DFT results

According to rev-vdW-DF2, Ti(C6H6)2 adsorbed on the silicon-terminated (021) face of the C49 polymorph of TiSi2 (a axis shortest, b axis longest) has a longest Ti-C bond length within the adsorbate of 2.33 Å and a longest C-C bond length within the adsorbate of 1.43 Å.